Calculated properties

- ZnY2SiN4 [I-42m, No. 121]: GGA-PBEsol (remark: without LO-TO splitting) top optical phonon 748 cm⁻¹